1. La2FeCo2 [Immm, No. 71]: r²SCAN net magnetization 0.00 μB/atom
2. Ac6CdSi2S14 [P3]: r²SCAN+rVV10 zz component of the Cd electric-field-gradient tensor in its principal axis system 1.21 ×10²¹ V/m², quadrupole asymmetry parameter for cadmium 0.00
3. Ni2Si(P2O7)2 [C2/c]: r²SCAN+U logarithmic volume derivative of the magnetic moment 0.00, K 76.0 GPa
4. Mn3O4F2 [P-1, No. 2]: r²SCAN+U bulk-to-shear modulus ratio 2.34, longitudinal acoustic velocity 7.60 km s⁻¹, speed of sound (transverse waves) 3.97 km s⁻¹, mean acoustic wave velocity 4.44 km s⁻¹, Debye temp. 606 K, theoretical minimum κL 1.8 W/(m·K)